PdSn2(111) surface (P4/mbm, No. 127) | r2SCAN | workfunction: 4.42 eV
MgGeP2(110) surface (I-42d, No. 122) | r2SCAN+rVV10 | surface formation energy: 0.94 J/m^2